First-principles data

With MACE-MPA-0 (machine-learned potential), we obtain for MgTaCu₂ in P4/mmm, tetragonal a lowest optical-branch frequency at the BZ center (negative for an imaginary mode) of 106.5 cm^-1.
With PET-MAD-S 1.6 (machine-learned potential), we obtain for LiAsN₂ in I4̄2d, tetragonal an E_form of -0.26 eV atom⁻¹.
With DFT (PBEsol), we obtain for InSn in P4/mmm, tetragonal (under an applied pressure of 3 GPa) a lowest optical-branch frequency at the BZ center (negative for an imaginary mode) of 29.99 cm^-1.
With MACE-MPA-0 (machine-learned potential), we obtain for MnCr2CuN in P4/mmm a lowest optical-branch frequency at the BZ center (negative for an imaginary mode) of 123.8 cm^-1.
With DFT-LDA, we obtain for KIn4I5 in I4/m a CBM effective mass of 0.30 m_e.
Calculations on Zr3Ru in Immm with r2SCAN meta-GGA yield a calculated Eg of 0.00 eV.
Calculations on Al₃GaPAsSb₂ in Amm2, orthorhombic with HSE03 yield a hole conductivity effective mass (directional harmonic mean) of 0.201 m_e and an energy relative to the composition-weighted average of Ga₄PAsSb₂ and Al₄PAsSb₂ in their Amm2 forms of 5.958 meV atom⁻¹.
With HSE06 hybrid DFT, we obtain for CsNaLiP in R3m (on the lattice of CsNaLiAs) an average nearest-neighbor distance ⟨dNN⟩ of 2.957 angstrom and a ⟨dNN⟩ (P site, 6-fold coordination) of 2.815 angstrom.